First-principles data

[HSE06] aluminum nitride, complex formed by zirconium incorporated on the aluminum sublattice and titanium incorporated on the aluminum sublattice (ZrAl–TiAl), charge 0, spin 1, about Cs symmetry, nucleus: Al with 4 N at 1.86 to 1.89 Å, 5.46 Å from the atom with the most spin, mean of 2 alike (remark: the ground state is unsure; the isotropic part lacks core polarization): ²⁷Al isotropic hyperfine coupling constant = 5.74 MHz, ²⁷Al anisotropic hyperfine constant b (A∥ = a + 2b) = 0.46 MHz
[HSE06] α-aluminum oxide, complex formed by yttrium incorporated on the aluminum sublattice and carbon incorporated on the oxygen sublattice (YAl–CO), charge +1, spin 1/2, about C1 symmetry, nucleus: Al with 5 O at 1.84 to 1.99 Å and 1 C at 1.98 Å, 1.98 Å from the atom with the most spin (remark: a lower, rearranged state exists; the isotropic part lacks core polarization): ²⁷Al isotropic hyperfine coupling constant = -33.7 MHz, ²⁷Al anisotropic hyperfine constant b (A∥ = a + 2b) = 0.66 MHz